Cu3Au-type Ni3In (-1% [110] uniaxial strain) was studied in DFT (PBEsol), where its net moment equals 0.17 μB per atom. Within DFT (PBEsol), HfMnCoRh in F-43m is found to have a net moment of 1.22 μB per atom. LaPdMnGe2 in I-4m2 (-1% isotropic strain within the (110) plane) was studied in r2SCAN+rVV10, where its net moment equals 0.82 μB per atom. Within hybrid DFT (HSE06), Eu2PdCuP2 in P-6m2 is found to have a net moment of 2.31 μB per atom. Within DFT (r2SCAN), Ir2Ni in P-3m1 (+2% [11-20] uniaxial strain) is found to have a net moment of 0.19 μB per atom. Within LAK, MnRh2Al in Fm-3m is found to have a net moment of 1.13 μB per atom. τ-MnAl in P4/mmm (-2.4% biaxial strain in the (110) plane, other dimensions held) was studied in DFT (PBEsol), where its net moment equals 1.09 μB per atom. LaTiBN in P4/nmm was studied in r2SCAN+SOC, where its net moment equals 0.38 μB per atom.